Computed values

Compound	Symmetry	System	Functional	Remark	Result
zinc-blende ZnS	F-43m	+3% uniaxial strain along [110], other dimensions held	r²SCAN	-	mean NN distance 2.347 angstrom; shortest S–neighbor distance in the first coordination shell 2.347 angstrom; largest S–ligand distance in the first coordination shell 2.365 angstrom
orthorhombic Cd₂MgSeTe₂	Imm2, No. 44	-	PBEsol	without LO-TO splitting	maximum zone-center phonon frequency (no LO-TO splitting) 262 cm⁻¹
cubic NaLi₃TiS₄	P4̄3m, No. 215	-	r²SCAN	-	ΔEf -1.52 eV per atom
tetragonal Li₂LaInO₄	I4̄2m, No. 121	-	GAM	-	min. optical phonon freq. at Γ (imag. as negative) 129.2 cm⁻¹; relative permittivity εr (electronic contribution, averaged over directions) 4.137; mean long-wavelength refractive index 2.034; double refraction (ne − no) -0.020